formula; symmetry; theory; result
KFePuSe3; P2_1/m; r2SCAN+rVV10; heat of formation -1.32 eV atom⁻¹
MgFeO(BO3); Pnma; r2SCAN+U shifted to the HSE06 gap; "refractive index for 589 nm light polarised parallel to the a-axis 1.94; n (E ∥ b, λ = 589 nm) 1.96; refractive index nc at 589 nm 1.92"
Y3Au4Zn4; Immm; DFT-r2SCAN; "spectral width of the indefinite-permittivity range 0.00 eV; average interband ε₂ between 800 and 2500 nm 41"
CaYZnIn; F-43m; DFT-r2SCAN; "lightness (L*) 79; CIE a* -2; CIE b* -4; CIELAB chroma 5"
Mg2Co2P; P4/mbm; DFT-r2SCAN; D(EF) 0.25 per eV per atom
TlAg2AsO4; I-42m; DFT-r2SCAN; volume per atom 15.8 A^3/atom
LiYb4AuO8; Cmmm; r2SCAN shifted to the HSE06 gap; "refractive index for 589 nm light polarised parallel to the a-axis 2.12; n (E ∥ b, λ = 589 nm) 1.98; refractive index nc at 589 nm 2.12"
NbRh5Zn2; I4/mmm; DFT-r2SCAN; "interband imaginary permittivity ε″ at 0.5 eV 76; interband imaginary permittivity ε″ at 0.75 eV 67; interband imaginary permittivity ε″ at 1 eV 54; interband imaginary permittivity ε″ at 1.25 eV 45; interband imaginary permittivity ε″ at 1.5 eV 38; interband imaginary permittivity ε″ at 2 eV 39"